First-principles data

Calculations on cubic BeSe(110) contacted by cubic Au(111) with r²SCAN+rVV10 with HSE06 band edges (remark: this method failed a lab check: a barrier's change between two metals on one substrate) yield a Schottky barrier height for electrons of 1.85 eV and a Schottky barrier height for holes of 1.49 eV.

Calculations on tetragonal SnF4(001) contacted by rhombohedral PtCoO2(0001) with r²SCAN+rVV10 with HSE06 band edges (remark: this method failed a lab check: a barrier's change between two metals on one substrate) yield a Schottky barrier height for electrons of 0.444 eV and a Schottky barrier height for holes of 5.10 eV.

Calculations on cubic AlSb(111)B contacted by W(111) [Im-3m], coincidence cell 3 with r²SCAN+rVV10 with HSE06 band edges (remark: this method failed a lab check: a barrier's change between two metals on one substrate) yield a Schottky barrier height for electrons of 1.31 eV and a Schottky barrier height for holes of 0.249 eV.

With r²SCAN+rVV10 with HSE06 band edges, we obtain for orthorhombic BeSiN2(010) contacted by tetragonal TiAl(101) (remark: this method failed a lab check: a barrier's change between two metals on one substrate) a Schottky barrier height for electrons of 2.78 eV and a Schottky barrier height for holes of 3.72 eV.

Calculations on orthorhombic BiTaO4(010) contacted by orthorhombic Co2Si(001) with r²SCAN+rVV10 with HSE06 band edges (remark: this method failed a lab check: a barrier's change between two metals on one substrate) yield a Schottky barrier height for electrons of 1.73 eV and a Schottky barrier height for holes of 2.48 eV.

Calculations on cubic CaF2(111) contacted by tetragonal TiAl3(001), coincidence cell 2 with r²SCAN+rVV10 with HSE06 band edges (remark: this method failed a lab check: a barrier's change between two metals on one substrate) yield a Schottky barrier height for electrons of 2.28 eV and a Schottky barrier height for holes of 7.21 eV.

With r²SCAN+rVV10 with HSE06 band edges, we obtain for cubic MgO(100) contacted by cubic LaH2(110), coincidence cell 2 (remark: this method failed a lab check: a barrier's change between two metals on one substrate) a Schottky barrier height for electrons of 2.18 eV and a Schottky barrier height for holes of 4.51 eV.

With r²SCAN+rVV10 with HSE06 band edges, we obtain for hexagonal AlN(11-20) contacted by hexagonal TiB2(0001), coincidence cell 4 (remark: this method failed a lab check: a barrier's change between two metals on one substrate) a Schottky barrier height for electrons of 2.25 eV and a Schottky barrier height for holes of 3.39 eV.

With r²SCAN+rVV10 with HSE06 band edges, we obtain for the Zr(0001)–BaO-terminated cubic perovskite-structured BaZrO3(001) interface a Schottky barrier height for electrons of 0.433 eV.

Calculations on rhombohedral Cs2O(0001) contacted by orthorhombic Y4C5(100) with r²SCAN+rVV10 with HSE06 band edges (remark: this method failed a lab check: a barrier's change between two metals on one substrate) yield a Schottky barrier height for electrons of 1.67 eV and a Schottky barrier height for holes of 0.596 eV.

With r²SCAN+rVV10 with HSE06 band edges, we obtain for monolayer PtSe2 on Tl(10-10) (remark: this method failed a lab check: a barrier's change between two contacts, against spectra) a Schottky barrier height for electrons of 0.603 eV and a Schottky barrier height for holes of 1.14 eV.

Calculations on hexagonal ZnO(10-10) contacted by tetragonal TiAl(001) with r²SCAN+rVV10 with HSE06 band edges (remark: this method failed a lab check: a barrier's change between two metals on one substrate) yield a Schottky barrier height for electrons of -0.192 eV and a Schottky barrier height for holes of 2.71 eV.